Simulation summary

tetragonal yttrium oxychloride / r2SCAN / bulk modulus K 78 GPa
Tl2HgSe2 [Cmc21] / HSE06 / calculated energy band gap 1.32 eV
NaCuSiS3 [Cc] / r2SCAN (remark: without LO-TO splitting) / ω_max(Γ) 572 cm-1
Ge2SbTe2 [R3m] / HSE06 / calculated energy band gap 0.36 eV
BeGeS2Cl2 [I41/a] / r2SCAN / modulus of rigidity (G) 8 GPa / elastic modulus 21 GPa
hafnium sesquioxide (Hf2O3) [P-4m2] / r2SCAN / magnetization M 0.00 μ_B/atom
Mg2MnTi3O8 [R-3m] / r2SCAN / largest site-resolved magnetic moment 4.11 μ_B / spontaneous magnetization 0.23 T / unsigned degree of spin polarisation at EF 100 % / min(E_non-FM) − EFM -14 meV per magnetic atom
CuHgTeBr [Pmma] / r2SCAN with independent particles and HSE06's gap, where absorption reaches 1 per μm / optical absorption edge taken at α = 1 μm⁻¹ 2.23 eV
palladium sulfide (PdS) [P4_2/mmc] / r2SCAN / E_form -0.46 eV atom⁻¹ [experimental value: PdS (P42/m): formation enthalpy = -75 kJ/mol]
YGaAlN3 [Cc] / r2SCAN / bulk modulus K 171 GPa
Pb4Sb2Te [R-3m] / r2SCAN / magnetization M 0.00 μ_B/atom
ZrNi4Zn [F-43m], double counting: fixed, kelvin: 600 / PBEsol+DMFT at 600 K with a fixed double counting / share of the density of states projected onto magnetic ions at the poorer gap edge in dynamical mean-field theory (0 if there is no gap or a wide band sets it) 0.00 %
Sr12Nd4O15 [Im-3m] / r2SCAN, for the best-conducting or the mean polarisation (remark: above a zero of ε1 at 1.83 eV that is too damped to count) / lowest plasmon energy for the most conductive or the average polarisation 2.49 eV
ordered Ba0.5Sr0.5F2 [P4/mmm] / r2SCAN, quasi-harmonic to first order / r2SCAN-calculated average linear thermal expansivity at room temperature 18.8 ×10⁻⁶ K⁻¹ / Grüneisen γ (300 K, r²SCAN) 1.73 / αV BT (300 K, r²SCAN) 3.64 MPa/K
Hg2AsI [I-42d] / HSE06+D3 / E_form -0.10 eV atom⁻¹
HfW24O50 [P3] / r2SCAN+U / E_form -1.97 eV atom⁻¹